Simulation summary

Ge3Bi2Te6 (R3m), +1% biaxial strain in the (0001) plane
functional: rev-vdW-DF2
DOS within ~0.4 eV of E$_F$: 0.240 states/eV per atom

YHf2Nb (Pmm2)
functional: PBE
remark: without LO-TO splitting
highest phonon wavenumber at q = 0 (without LO–TO splitting): 160 cm⁻¹

Cu$_3$GaIn$_2$Se$_6$ (P$\bar{4}$m2), (001) in-plane biaxial strain of -1%
functional: PBE0
theoretical direct band gap: 1.514 eV

BrPPd (P2$_1$2$_1$2$_1$), (100) in-plane biaxial strain of -1.5%
functional: PBE
remark: doubtful: the gap is so narrow that the bands may be crossed or inverted
theoretical direct band gap: 0.326 eV

HfN$_4$TiZr$_2$ (C2/m), -1% axial strain in the [001] direction
functional: PBEsol
V/N: 11.1 Å³/atom

Gd$_2$O$_3$ (P$\bar{3}$m1), fixed Y$_2$O$_3$ cell
functional: PBE0
largest atomic spin magnetic moment: 6.840 μB

Li$_2$O$_6$TaV (R3)
functional: PBE
V/N: 10.3 Å³/atom

PbS$_3$Sn (R3m)
functional: PET-OMat-S (machine-learned potential)
single-crystal elastic constant C44: 2.67 GPa

K$_3$O$_{12}$W$_4$ (Im$\bar{3}$m)
functional: PBEsol
formation energy per atom: -2.25 eV/atom

Sc5AlN6 (P-6m2)
functional: PBE
V/N: 13.0 Å³/atom

Cd2HgF6 (P-3m1)
functional: LDA
K$_0$: 132 GPa

O$_6$SnSr$_2$Zr (P4/m)
functional: MACE-MPA-0 (machine-learned potential)
K$_0$: 140 GPa

NiPt$_2$Si$_6$ (P$\bar{3}$m1)
functional: PET-OMat-S (machine-learned potential)
V/N: 15.5 Å³/atom

V4Nb2N3 (C2/m)
functional: MACE-MPA-0 (machine-learned potential)
formation energy per atom: -0.87 eV/atom

rhombohedral Bi2Te3 (R-3m)
functional: LAK
theoretical VBM–CBM gap: 0.00 eV
experiment: band gap 0.15 eV (0 K)

O$_2$S$_2$SnTi (Cmmm)
functional: PBE
V/N: 16.2 Å³/atom

ordered AlP$_{0.875}$As$_{0.125}$ (Pmm2), +2% axial strain in the [010] direction
functional: PBE
V/N: 21.4 Å³/atom

Cu$_5$Ni (C2/m), (001) in-plane biaxial strain of -2%
functional: r2SCAN
V/N: 11.0 Å³/atom

CaO$_9$Ru$_3$Sr$_2$ (Cmmm)
functional: PBEsol
remark: doubtful: it includes the strain energy of another functional's geometry
formation energy per atom: -1.82 eV/atom

Al$_2$Ni$_2$PRh$_3$ (Pbam)
functional: PBE
largest atomic spin magnetic moment: 0.000 μB

ordered In$_{0.5}$Al$_{1.5}$O$_3$ (Pm)
functional: rSCAN
remark: doubtful: it includes the strain energy of another functional's geometry
formation energy per atom: -2.67 eV/atom

ilmenite CdO$_3$Sn (R$\bar{3}$)
functional: PBEsol
V/N: 13.1 Å³/atom

SnZnTe2 (P63mc)
functional: PBE
theoretical direct band gap: 0.863 eV

AgLu$_2$Tl (Fm$\bar{3}$m)
functional: PET-MAD-S 1.6 (machine-learned potential)
remark: without LO-TO splitting
highest phonon wavenumber at q = 0 (without LO–TO splitting): 105 cm⁻¹